At the RPBE ΔSCF on r2SCAN+rVV10 geometries level, a surface Rh atom (bonded to 9 Rh, and to Cl of the adsorbate; level with the adsorbate-free surface's top heavy atom; one of 3 alike) beside reacted SiMe3Cl (split into C2H6Si (on Rh), CH3 (on Rh) and Cl (on Rh)) on clean Rh(111) (coverage 1.01 per nm²) (remark: its lab check passed, but had no case like this; other products may be lower) shows a core-level Rh 3d5/2 binding energy (from the Fermi level, calibrated to one measured line) of 306.85 eV and a core-level Rh 3d5/2 binding-energy shift (relative to the substrate's own line) of -0.37 eV.